Compound & Symmetry & System & Method & Remark & Result \\
\hline
IGZO (InGaZnO4) & P2/m & Al-on-Zn substitution, Ga and Zn ordered in rows, charge +1, atom: Al with 5 O at 1.79 to 2.24 Å, part of the defect & r²SCAN ΔSCF & such values missed their lab check, which had only other elements & Al 2p BE shift referenced to the aluminum-on-gallium defect with charge 0 0.59 eV; initial-state contribution to the Al 2p core-level shift relative to substitutional Al on the Ga site in charge state 0 0.56 eV; Al 2p XPS shift due to final-state effects (referenced to aluminum substituting for gallium in the 0 charge state) 0.03 eV \\
α-quartz SiO2(0001) with a geminal silanol surface concentration of 9.7 × 10¹⁴ cm⁻² & - & Cl atom (bonded to Hf; one of 4 alike) of intact adsorbed HfCl4, coverage = 0.70/nm2 & PBEsol ΔSCF on r²SCAN+rVV10 geometries & not checked against measurements & ΔEB(Cl 2p3/2) relative to Hf-bonded Cl in HfCl4 gas -1.94 eV \\